Simulation summary

## MgFeNi2Sb2 (I-42d)
DFT-r2SCAN results
E_form: -0.28 eV/atom